We ran r²SCAN on substitutional aluminum on the zinc site complexed with substitutional lithium on the zinc site in cubic ZnSe (q = 0) and found that its atoms-in-molecules (AIM) charge of one selenium atom 1.4 Å from the defect's center is -1.16 e, its Se Bader charge averaged over 2 atoms located 3.1 Å from the center of the defect is -1.05 e, its Se Bader charge averaged over 2 atoms located 3.2 Å from the center of the defect is -0.89 e, its Zn Bader charge averaged over 4 atoms located 3.5 Å from the center of the defect is 0.80 e, its q_Bader(Se) for one atom 4.2 Å from the defect center (lower of 2 distinct values at this distance) is -1.05 e and its Bader charge of one Se atom 4.2 Å from the defect center (higher value of the 2 types at that distance) is -0.90 e.